Tl4Ge3Te5 (space group P1, no. 1) / r2SCAN+rVV10 / mass density 7.01 g cm⁻³ / E_hull (compound itself excluded from the hull) 98 meV atom⁻¹ / cohesive energy 2.98 eV/atom